[r2SCAN on r2SCAN+rVV10 geometries] clean (110) surface of NiAl, surface Ni atom (bonded to 6 Al and 4 Ni, and to Al of the adsorbate; 0.2 Å below the adsorbate-free surface's top heavy atom) beside intact adsorbed AlHMe2, coverage 1.08 × 10¹⁴ cm⁻² (remark: partly dissociated, with a bond stretched by over 18%): Bader charge of Ni (ground state) = -2.08 e, Bader charge of Ni (with the core hole, counting its charge) = -1.20 e
[r2SCAN on r2SCAN+rVV10 geometries] pristine NiSi(010) in the Pnma setting with b as the smallest lattice parameter, surface Ni atom (bonded to 4 Si, and to 2 C of the adsorbate; 0.2 Å above the adsorbate-free surface's top heavy atom) beside intact adsorbed hexafluoroacetylacetone (enol), coverage 0.89 × 10¹⁴ cm⁻² (remark: the thin slab distorts; the surface is metastable, as it has a lower form): Bader charge of Ni (ground state) = -0.28 e, Bader charge of Ni (with the core hole, counting its charge) = 0.03 e